{"compound": "hydroxylated (101) surface of α-cristobalite SiO2, 4.9 OH nm⁻², all single silanols", "system": "reaction O-H* + Hf(MeCp)2Me(OMe) → O-Hf(MeCp)Me(OMe)* + MeCpH (first ligand exchange), 1.63 nm² cell", "method": "ωB97M-V//r2SCAN+rVV10", "remark": "not checked against measurements", "adsorption energy before reaction (negative if bound) [eV]": -1.25, "reaction energy (from the separated reactants to the separated products) [eV]": -0.58, "reaction energy (from the separated reactants to the separated products, at the best site found) [eV]": -0.92, "reaction energy (from the separated reactants to the adsorbed products, before desorption) [eV]": -0.88, "desorption energy of the gaseous product [eV]": 0.29}
{"compound": "clean (101) surface of anatase TiO2", "system": "etch step HF(g) → F (on 1 Ti) + H (on 1 O) (HF splitting its H-F bond, starting over Ti and O), 1.16 nm² cell", "method": "r2SCAN+rVV10", "remark": "not checked against measurements", "adsorption energy before reaction (negative if bound) [eV]": -0.70, "reaction energy (from the separated reactants to the product) [eV]": -1.23}
{"compound": "clean 2×1-reconstructed Si(001) with two top layers of Ge", "system": "reaction AsH3(g) → AsH2* + H* (dissociative adsorption) at the two atoms of one dimer (bare Ge and bare Ge), 2.36 nm² cell", "method": "r2SCAN+rVV10", "remark": "not checked against measurements", "adsorption energy before reaction (negative if bound) [eV]": -0.85, "reaction energy (from the separated reactants to the product) [eV]": -1.74}
{"compound": "H-covered Si(110) surface, apart from the reacting sites", "system": "reaction PH2C(CH3)3(g) → PHC(CH3)3* + H* (dissociative adsorption) at two bonded surface atoms (bare Si and bare Si), 1.25 nm² cell", "method": "HSE06-D3(BJ)//r2SCAN+rVV10 with a ωB97M-V cluster correction", "remark": "not checked against measurements", "adsorption energy before reaction (negative if bound) [eV]": -1.59, "reaction energy (from the separated reactants to the product) [eV]": -2.17}
{"compound": "otherwise H-covered Si(001)-2×1", "system": "reaction SiH2Cl2(g) → SiH2Cl* + Cl* (dissociative adsorption; SiH2Cl goes to the C atom and Cl to the Si atom) at the two atoms of one dimer (bare Si and bare C), 2.36 nm² cell", "method": "ωB97M-V//r2SCAN+rVV10 with a CCSD(T) cluster correction", "remark": "not checked against measurements", "adsorption energy before reaction (negative if bound) [eV]": -0.48, "reaction energy (from the separated reactants to the product) [eV]": -2.38}
{"compound": "hydroxylated hexagonal La2O3(0001), with 10.0 OH per nm²", "system": "reaction O-H* + SiMe3(NMe2) → O-SiMe3* + HNMe2 (first ligand exchange), 1.20 nm² cell", "method": "rev-vdW-DF2//r2SCAN+rVV10", "remark": "not checked against measurements", "adsorption energy before reaction (negative if bound) [eV]": -0.68, "reaction energy (from the separated reactants to the separated products) [eV]": -0.99, "reaction energy (from the separated reactants to the adsorbed products, before desorption) [eV]": -1.61, "desorption energy of the gaseous product [eV]": 0.62}
{"compound": "H-covered Ge(110) surface, apart from the reacting sites", "system": "reaction AsH3(g) → AsH2* + H* (dissociative adsorption) at two bonded surface atoms (bare Ge and bare Ge), 1.36 nm² cell", "method": "HSE06-D3(BJ)//r2SCAN+rVV10 with a CCSD(T) cluster correction", "remark": "not checked against measurements", "adsorption energy before reaction (negative if bound) [eV]": -0.73, "reaction energy (from the separated reactants to the product) [eV]": -1.95}
{"compound": "β-phase Si3N4(0001) with surface group densities of 6.0 nm⁻² (NH2) and 6.0 nm⁻² (NH)", "system": "reaction N-H* + SiH2Cl2 → N-SiH2Cl* + HCl (first ligand exchange), 1.50 nm² cell", "method": "r2SCAN+rVV10", "remark": "not checked against measurements", "adsorption energy before reaction (negative if bound) [eV]": -0.55, "reaction energy (from the separated reactants to the separated products) [eV]": 0.06, "reaction energy (from the separated reactants to the separated products, at the best site found) [eV]": -0.03, "reaction energy (from the separated reactants to the adsorbed products, before desorption) [eV]": -0.66, "desorption energy of the gaseous product [eV]": 0.72}
{"compound": "m-HfO2(-111) surface with mixed hydroxylation, 2.3 bridging and 2.3 terminal OH per nm²", "system": "reaction O-MoO2Cl* + H2O → O-MoO2(OH)* + HCl (co-reactant's ligand exchange; following O-H* + MoO2Cl2 → O-MoO2Cl* + HCl; the grafted Mo is bonded to two O of the surface), 1.31 nm² cell", "method": "r2SCAN+rVV10", "remark": "not checked against measurements", "adsorption energy before reaction (negative if bound) [eV]": -1.48, "reaction energy (from the separated reactants to the separated products) [eV]": 0.28, "reaction energy (from the separated reactants to the adsorbed products, before desorption) [eV]": 0.00, "desorption energy of the gaseous product [eV]": 0.28}
{"compound": "hydroxylated wurtzite ZnO(0001), with 5.6 bridging OH per nm²", "system": "reaction O-H* + SiH(NMe2)3 → O-SiH(NMe2)2* + HNMe2 (first ligand exchange), 1.08 nm² cell", "method": "rev-vdW-DF2//r2SCAN+rVV10", "remark": "not checked against measurements; the polar slab has an unscreened field", "adsorption energy before reaction (negative if bound) [eV]": -0.95, "reaction energy (from the separated reactants to the separated products) [eV]": -0.07, "reaction energy (from the separated reactants to the separated products, at the best site found) [eV]": -1.17, "reaction energy (from the separated reactants to the adsorbed products, before desorption) [eV]": -0.64, "desorption energy of the gaseous product [eV]": 0.57}
{"compound": "(0001)-oriented rhenium with a clean surface", "system": "etch step HF(g) → F (on 3 Re) + H (on 3 Re) (HF breaking its H-F bond), 1.05 nm² cell", "method": "r2SCAN+rVV10", "remark": "not checked against measurements", "adsorption energy before reaction (negative if bound) [eV]": -0.33, "reaction energy (from the separated reactants to the product) [eV]": -1.59}
{"compound": "a-InGaZnO4 surface, no adsorbates", "system": "etch step CHF3(g) → CHF2 (on 1 O) + F (on 1 Ga) (CHF3 breaking its C-F bond), 1.16 nm² cell", "method": "HSE06-D3(BJ)//r2SCAN+rVV10", "remark": "not checked against measurements; one patch of a glass that a learned potential made", "adsorption energy before reaction (negative if bound) [eV]": -0.62, "reaction energy (from the separated reactants to the product) [eV]": -1.86}